compound, space group, system, functional, remark, result
Sr6Bi3IBr2, C2/m, -, PBEsol, -, min. optical phonon freq. at Γ (imag. as negative) 31.33 cm⁻¹
Sc2Se2Te, Immm, -, PBEsol, -, min. optical phonon freq. at Γ (imag. as negative) 48.14 cm⁻¹
C15 TaV2, Fd-3m, -2% axial strain in the [110] direction, HSE06, -, min. optical phonon freq. at Γ (imag. as negative) 91.35 cm⁻¹
TaNbSi2C4, P3m1, (10-10) plane strained biaxially by -4.5%, r2SCAN, -, min. optical phonon freq. at Γ (imag. as negative) 60.36 cm⁻¹
NiAs-type SnCu, P6_3/mmc, -, PET-MAD-S 1.6 (machine-learned potential), -, min. optical phonon freq. at Γ (imag. as negative) 100.8 cm⁻¹
SrCa2S3, P-3m1, -, PBEsol, -, "min. optical phonon freq. at Γ (imag. as negative) 105.7 cm⁻¹; orientationally averaged electronic relative permittivity ε_r,∞ 5.100; static refractive index n(0) averaged over directions 2.258; signed birefringence (n_ε − n_ω) 0.004"
Ba2SrLa3Ca6, I4mm, (110) plane strained biaxially by +3%, PBEsol, -, min. optical phonon freq. at Γ (imag. as negative) 32.51 cm⁻¹
AgF2H, P6_3/mmc, sheared by +4.5% between the [1-100] and [0001] axes, PBEsol, -, "min. optical phonon freq. at Γ (imag. as negative) 24.47 cm⁻¹; orientationally averaged electronic relative permittivity ε_r,∞ 2.483; static refractive index n(0) averaged over directions 1.576"
NbCu2, Immm, -, PET-MAD-S 1.6 (machine-learned potential), doubtful: it relaxed to a cell whose proportions differ from the given one's by over 8%, min. optical phonon freq. at Γ (imag. as negative) 164.1 cm⁻¹
VCo3Al2, P4/mmm, -, PET-OMat-S (machine-learned potential), -, min. optical phonon freq. at Γ (imag. as negative) 150.1 cm⁻¹
KPS, P21/m, -, PBEsol, -, min. optical phonon freq. at Γ (imag. as negative) -149.1 cm⁻¹
Cd3Mg2Se5, R3m, -, PBEsol, -, min. optical phonon freq. at Γ (imag. as negative) 25.23 cm⁻¹
MgZr3, I4/mmm, -0.75% biaxial strain in the (001) plane, HSE06, -, min. optical phonon freq. at Γ (imag. as negative) 75.98 cm⁻¹
Sn5S2Se2Te, R3m, (10-10) plane strained biaxially by +1.2%, PBEsol, -, min. optical phonon freq. at Γ (imag. as negative) -27.92 cm⁻¹
RbBiO2, C2/c, -, PBEsol, -, min. optical phonon freq. at Γ (imag. as negative) 57.57 cm⁻¹
CoPdAgIn, Pmmm, -, PBEsol, doubtful: it relaxed to a cell whose proportions differ from the given one's by over 8%, min. optical phonon freq. at Γ (imag. as negative) 81.56 cm⁻¹